With transition-state theory on rev-vdW-DF2//r2SCAN+rVV10 (no better than guessing on published processes), we obtain for the initial uptake of tricarbonyl(cycloheptatriene)molybdenum after the inhibitor ethanol (100 Pa; a layer with a one-molecule gap in each cell wherever it stays) on adsorbate-free Mo(110) against non-crystalline Si3N4 with 4.3 NH2 and 4.3 NH per square nanometre (precursor pressure at the surface 10 Pa) (remark: this method missed its lab check on sticking probabilities; first steps on ideal surfaces, not a film's selectivity; one patch of a glass that a learned potential made; the slab has a lower form; this approach missed its lab check on selectivity; uptake on Mo(110) is rough; uptake on Si3N4 is rough) a log10 of the uptake rate on Mo(110) over that on Si3N4 (150 °C) of -2.5, a log10 of the uptake rate on Mo(110) over that on Si3N4 (250 °C) of -2.5 and a log10 of the uptake rate on Mo(110) over that on Si3N4 (350 °C) of -2.5.